First-principles data

At the rev-vdW-DF2 level, TiNF adsorbed on N/Ti-terminated TiN(100) shows a shortest adsorbate-to-substrate Ti–N bond distance of 1.91 Å, a shortest bond between an Ti atom of the adsorbate and an Ti atom of the surface of 2.74 Å, a shortest adsorbate-to-substrate F–Ti bond distance of 2.14 Å, a shortest adsorbate-to-substrate N–Ti bond distance of 1.81 Å, a Ti–F bond length in the adsorbate of 1.99 Å and a Ti–N bond length in the adsorbate of 1.81 Å.